Simulation summary

Mo3Mn3B4 [Amm2] was studied in DFT (r2SCAN), where its elastic tensor component C11 equals 458 GPa, its elastic tensor component C12 equals 171 GPa, its elastic tensor component C13 equals 146 GPa, its elastic tensor component C22 equals 503 GPa, its elastic tensor component C23 equals 113 GPa and its elastic tensor component C33 equals 436 GPa.
Within r2SCAN+rVV10, the 121Sb Mössbauer spectrum of Rb5SbS4Br2 [Amm2] is found to have a Sb isomer shift relative to InSb of 2.95 mm/s, a Sb quadrupole interaction eQV_zz of -0.75 mm/s, a V_zz(Sb) of 1.72 ×10²¹ V/m² and a quadrupole asymmetry parameter for antimony of 0.46.
Within DFT (r2SCAN), MgRh2Pt [Imma] is found to have a Bader partial charge averaged over Mg sites of 1.62 e, a Bader partial charge averaged over Rh sites of -0.33 e and a Bader partial charge averaged over Pt sites of -0.95 e.
Within DFT (r2SCAN), CaGe3S4 [Cmcm] is found to have a pressure coefficient of the band gap dE_g/dP of -87.5 meV/GPa, a calculated band gap volume deformation potential of 3.18 eV, a calculated slope of the minimum direct gap vs. ln(V/V_0) of 3.18 eV and a bulk modulus under hydrostatic loading of 36.4 GPa.
Within DFT (r2SCAN), Sr2BiAlO6 [I4/m] is found to have an average QTAIM atomic volume of Sr of 15.7 Å^3, an average QTAIM atomic volume of Bi of 11.6 Å^3, an average QTAIM atomic volume of Al of 3.3 Å^3 and an average QTAIM atomic volume of O of 13.1 Å^3.
Within r2SCAN shifted to the HSE06 gap, Ca2VO4Br [Pbcm] is found to have an index of refraction for a-polarized light (589 nm) of 2.02, a refractive index along the b axis at 589 nm of 1.97 and a refractive index along the c axis at 589 nm of 1.98.
Within r2SCAN+rVV10, C10H20F2N2O2Si2 [P21/c] is found to have a formation energy relative to the convex hull of 235 meV per atom, an E_coh per atom of 4.44 eV per atom and a crystal density of 1.43 g/cm^3.
Within r2SCAN+rVV10, FrPrSe4 [P4/nbm] is found to have a nearest-neighbour spacing d(Se–Se) of 2.40 Å, a first-neighbor distance r(Pr–Se) of 3.08 Å and a first-neighbor distance r(Fr–Se) of 3.76 Å.
NaCdPO4 [Pnma] was studied in hybrid DFT (HSE06), where its calculated E_g equals 4.9 eV.
Within r2SCAN shifted to the HSE06 gap, MgHg(SO4)2 [C2/m] is found to have a RI (long-wavelength limit) of 1.67, an optical dielectric constant of 2.78, an optical constant n at 589 nm of 1.68, a Δn(λ → ∞) of 0.085, a refractive-index anisotropy at 589 nm of 0.094 and an Abbe value of 53.
Sm3Si2O8Cl [Pnma] was studied in DFT (r2SCAN), where its n(Cl 3p) per atom summed over filled states equals 5.4 and its normalized first moment of the occupied Cl 3p projected density of states about the VBM equals -2.38 eV.
Within DFT (r2SCAN), VRuB [P-62m] is found to have a V_zz(V) of 2.72 ×10²¹ V/m², a quadrupole asymmetry parameter for vanadium of 0.73, a magnitude of the V quadrupole coupling constant of 3.42 MHz, a highest V NQR frequency of 0.692 MHz, a V_zz(Ru) of 7.69 ×10²¹ V/m² and a quadrupole asymmetry parameter for ruthenium of 0.08.
Within r2SCAN+U+rVV10, NaTl2CrBr6 [P21/c] is found to have a first-neighbor distance r(Cr–Br) of 2.52 Å, a first-neighbor distance r(Na–Br) of 2.87 Å and a first-neighbor distance r(Tl–Br) of 3.29 Å.
Y2RuB10 [Pbam] was studied in DFT (r2SCAN), where its CIELAB lightness equals 68, its CIELAB red-green coordinate a* equals 0.00, its color parameter b* equals 0.00 and its CIELAB chroma C* equals 0.00.
Within DFT (r2SCAN), Ag8GaAl2 [C2/m] is found to have an average interband ε₂ between 800 and 2500 nm of 36.
V2NiRh5 [I4/mmm] was studied in DFT (r2SCAN), where its n(V 3d) per atom summed over filled states equals 3.8, its band center ε_3d − E_F of occupied V states equals -2.54 eV, its n(Ni 3d) per atom summed over filled states equals 8.7, its band center ε_3d − E_F of occupied Ni states equals -2.17 eV, its n(Rh 4d) per atom summed over filled states equals 8.2 and its band center ε_4d − E_F of occupied Rh states equals -3.26 eV.